At the MS-B86bl level, Pb2FeBiO6 in #225 (using the Ba2FeBiO6 cell parameters) shows a DOS within ~0.2 eV of EF of 0.090 states/eV per atom, an electron spin polarization in an energy window around EF of -11.98 % and a maximum spin magnetic moment on a single atom of 2.644 μB.

According to DFT (LDA), Ba2Fe2OSe2Br2 in I4/mmm has a DOS within ~0.2 eV of EF of 0.703 states/eV per atom, an electron spin polarization in an energy window around EF of -72.21 % and a maximum spin magnetic moment on a single atom of 3.381 μB.

According to SCAN+rVV10, CaTiIrAl in #129 (biaxial ε∥ = -0.5%, (110) plane) (remark: doubtful: the average over energy may be far from the value at the Fermi level itself, and can even change the other way) has a DOS within ~0.2 eV of EF of 0.289 states/eV per atom.

At the WC level, Sc5IrIn4 in P4/mmm (+1% biaxial strain in the (001) plane, other dimensions held) shows a DOS within ~0.2 eV of EF of 0.835 states/eV per atom.

According to DFT (PBEsol), GdScP2 in R-3m has a DOS within ~0.2 eV of EF of 0.136 states/eV per atom, an electron spin polarization in an energy window around EF of 8.04 % and a maximum spin magnetic moment on a single atom of 6.789 μB.

At the vdW-DF2 level, WMnAs in #129 (remark: not the ground state) shows a DOS within ~0.2 eV of EF of 0.853 states/eV per atom, an electron spin polarization in an energy window around EF of -4.45 %, a maximum spin magnetic moment on a single atom of 2.551 μB, an E_MAE (easy axis > 0) of -0.499 meV/atom, a uniaxial magnetocrystalline anisotropy constant Ku (positive for easy axis) of -5.265 MJ/m³ and an orbital moment of the most magnetic element of 0.076 μB.

According to DFT (r2SCAN), Sr2FeIr4Ge3 in #115 has a DOS within ~0.2 eV of EF of 0.488 states/eV per atom, an electron spin polarization in an energy window around EF of -28.83 % and a maximum spin magnetic moment on a single atom of 3.242 μB.

At the DFT (PBEsol) level, Al2Ga2N3As in #156 (uniaxially strained by -2.4% along [0001]) shows a DOS within ~0.2 eV of EF of 0.125 states/eV per atom, an elastic strain energy of 5.453 meV/atom and a uniaxial stress (tension positive) of -4.881 GPa.

At the HISS+SOC level, ordered LaCuAl0.5Ga2.5 in #38 shows a DOS within ~0.2 eV of EF of 0.284 states/eV per atom.

According to DFT (r2SCAN), ScPdNiGa in #216 has a DOS within ~0.2 eV of EF of 0.528 states/eV per atom, an avg. Fermi velocity vF of 5.630 10⁵ m/s, a modulus of rigidity (Hill average) of 36.97 GPa, a Hill-averaged Young's modulus of 102.2 GPa, a C11 of 172.0 GPa and a C12 of 129.9 GPa.

According to optB86b-vdW, TiNiSi2 in #31 has a DOS within ~0.2 eV of EF of 0.381 states/eV per atom.

According to DFT (PBEsol), RuPt in P4/mmm has a DOS within ~0.2 eV of EF of 1.359 states/eV per atom and an avg. Fermi velocity vF of 4.967 10⁵ m/s.